(0001) surface of β-Si<sub>3</sub>N<sub>4</sub> bearing 6.0 NH<sub>2</sub> and 6.0 NH per square nanometer, band of the less bonded N-H stretch of hydrogen-bonded NH2 bonded to Mo and Si (one mode per cell) at the reacting site after the step Mo(CO)6 → Mo(CO)5* + CO, computational cell 1.5 nm² in area | rev-vdW-DF2 (remark: not checked against measurements; the product may have lower forms) | out-of-plane IR intensity per cell 0.0 km/mol
slab model of the tetragonal Hf<sub>0.5</sub>Zr<sub>0.5</sub>O<sub>2</sub> (100) surface (P42/nmc, free-standing, 8 cation layers), -3% equibiaxial strain, adsorbate-free, plane-by-plane Hf/Zr alternation, hkl relative to a 3.6 × 3.6 × 5.2 Å cell | one-shot HSE06 on r2SCAN+rVV10 orbitals and geometries (remark: not checked against measurements; the film left that phase as it relaxed, and what it became depends on the search; the k-mesh can miss a band edge) | depth of the valence band maximum below the higher of the two surface vacuum levels 7.14 eV | ionization energy of the surface with the lower vacuum level 6.95 eV | electron affinity referenced to the higher of the slab's two vacuum levels 2.40 eV | electron affinity E<sub>ea</sub> of the termination with the lower vacuum energy 2.21 eV | calculated band gap E<sub>g</sub> (counting any surface states) 4.75 eV
gaseous GeCl(NH2)⁺, doublet, cation of: amidochlorogermanium | ωB97X-D3(BJ) | zero-point vibrational energy (ZPVE) 0.727 eV | harmonic frequency of the softest vibrational mode 178 1/cm | ω<sub>max</sub> (harmonic) 3666 1/cm
cleavage of hydrogen from surface-bound CH<sub>3</sub>NH, with CH<sub>2</sub>NH and H both staying adsorbed, on tetragonal WSi<sub>2</sub>(112) terminated by silicon | r2SCAN+rVV10//rev-vdW-DF2 (remark: not checked against measurements) | ΔE<sub>r</sub> (each adsorbed species calculated separately) 0.12 eV